Within RPBE//rev-vdW-DF2, CH2CH* → CH2C* + H* on Al/Cu-terminated θ-CuAl2(101) (remark: not checked against measurements; the surface itself rearranges) is found to have a reaction energy (each species adsorbed separately) of 0.57 eV.

Within RPBE//r2SCAN+rVV10, the reaction O-H* + SiH3Cl → O-SiH3* + HCl (first ligand exchange) on monoclinic HfO2(-111) bearing 2.3 terminal OH and 2.3 bridging OH per nm² (hydroxylated) (1.31 nm² supercell) (remark: not checked against measurements; other bonds change too) is found to have a reaction energy (from the separated reactants to the separated products) of 0.25 eV, a reaction energy (from the separated reactants to the adsorbed products, before desorption) of 0.21 eV and a desorption energy of the gaseous product of 0.03 eV.